Task: estimate the TASK result for CdLi2Br4 (P-42m).
Answer: effective mass of electrons 0.49 m0

Task: estimate the r²SCAN result for Ca3Zn3BiP2H3 (R3).
Answer: effective mass of electrons 0.43 m0

Task: estimate the LMBJ result for In2Zn2CdO6 (R3m).
Answer: effective mass of electrons 0.36 m0

Q: What does r²SCAN give for In2SrP2 (R-3m)?
A: The effective mass of electrons is 0.10 m0.

Q: What does DFT-LDA give for YIn2Sc3N6 (P2/m)?
A: The effective mass of electrons is 0.28 m0.

Task: estimate the rVV10 result for GaLaO2S (P4mm).
Answer: effective mass of electrons 0.19 m0

Task: estimate the r²SCAN result for Be5Se2Te3 (I-4m2).
Answer: effective mass of electrons 0.41 m0

Task: estimate the r²SCAN result for SrH4O2BrCl (Cm).
Answer: effective mass of electrons 0.44 m0

Q: What does r²SCAN give for Mn2La2O3S2 (I4/mmm)?
A: The effective mass of electrons is 0.75 m0.

Task: estimate the r²SCAN result for Al3Ga3As4Sb2 (Cm).
Answer: effective mass of electrons 0.08 m0

Q: What does mBJ give for TiSiO4 (Cmmm)?
A: The effective mass of electrons is 1.13 m0.

Q: What does r²SCAN give for Ga2CaTe4 (Cccm)?
A: The effective mass of electrons is 0.24 m0.